Calculated properties

[r²SCAN+D3(BJ)] BiSb3STe5 (space group Pm, no. 6), uniaxially strained by +2.4% along [001], zero transverse strain: lowest zone-center optical phonon frequency (negative if imaginary) = 33.04 cm^-1
[rVV10] NbMoSSe3 (space group P3m1, no. 156): lowest zone-center optical phonon frequency (negative if imaginary) = 21.85 cm^-1
[PBEsol] B1 AlN, -3% biaxial strain parallel to (110): lowest zone-center optical phonon frequency (negative if imaginary) = 493.4 cm^-1, average high-frequency dielectric constant = 5.011, directionally averaged lattice thermal conductivity κL at 300 K = 122.0 W m⁻¹ K⁻¹, directionally averaged lattice thermal conductivity at 300 K without isotope scattering = 122.2 W m⁻¹ K⁻¹, n∞ (orientational average) = 2.239; vs measured: AlN (P63mc): thermal conductivity 2.5 W/(cm K) (single crystal, 300 K, grown by sublimation); unstrained AlN (P63mc): electronic permittivity 4.6, refractive index 2.15 (infrared)
[PBEsol] B3PAsSb (space group P3m1): lowest zone-center optical phonon frequency (negative if imaginary) = 102.2 cm^-1, average high-frequency dielectric constant = 10.33, directionally averaged lattice thermal conductivity κL at 300 K = 187.3 W m⁻¹ K⁻¹, phonon thermal conductivity perpendicular to the c-axis at 300 K = 229.0 W m⁻¹ K⁻¹, κL,c(300 K) = 104.0 W m⁻¹ K⁻¹, directionally averaged lattice thermal conductivity at 300 K without isotope scattering = 218.2 W m⁻¹ K⁻¹
[HSE06] SrCu2SiS4 (space group I-42m, no. 121), +1.2% biaxial strain parallel to (001): lowest zone-center optical phonon frequency (negative if imaginary) = 50.59 cm^-1
[optPBE-vdW] CrMn2Ni (space group Fm-3m, no. 225), +3.6% biaxial (001) strain at constant perpendicular cell length (remark: doubtful): lowest zone-center optical phonon frequency (negative if imaginary) = 177.9 cm^-1
[PET-OMat-S (machine-learned potential)] RhPt2Zn (space group Cmmm, no. 65), -4.5% biaxial (001) strain at constant perpendicular cell length: lowest zone-center optical phonon frequency (negative if imaginary) = 69.27 cm^-1
[PBEsol] FeNbF6 (space group Fm-3m, no. 225), -1% biaxial strain parallel to (001): lowest zone-center optical phonon frequency (negative if imaginary) = -41.36 cm^-1
[r²SCAN] BaCu2GeSe4 (space group I222, no. 23), +1.5% biaxial (001) strain at constant perpendicular cell length: lowest zone-center optical phonon frequency (negative if imaginary) = 19.31 cm^-1
[PET-OMat-S (machine-learned potential)] TaW2Ge6 (space group C222, no. 21): lowest zone-center optical phonon frequency (negative if imaginary) = 101.5 cm^-1
[PBEsol+D3(BJ)] AsSBr (space group P21/m, no. 11): lowest zone-center optical phonon frequency (negative if imaginary) = 81.62 cm^-1
[HSE06] TiIr5P (space group P4/mmm, no. 123): lowest zone-center optical phonon frequency (negative if imaginary) = 108.5 cm^-1
[HSE06] Zr2NiSn (space group P21/m): lowest zone-center optical phonon frequency (negative if imaginary) = 60.69 cm^-1
[PBEsol] YZrIr2Al (space group I-4m2), -1.2% uniaxial strain along [001]: lowest zone-center optical phonon frequency (negative if imaginary) = 87.36 cm^-1
[PBEsol] ordered BiTa0.5Nb0.5O4 (space group P2, no. 3): lowest zone-center optical phonon frequency (negative if imaginary) = 63.94 cm^-1, average high-frequency dielectric constant = 6.658, n∞ (orientational average) = 2.580
[r²SCAN] RuPt (space group P4/nmm): lowest zone-center optical phonon frequency (negative if imaginary) = 89.92 cm^-1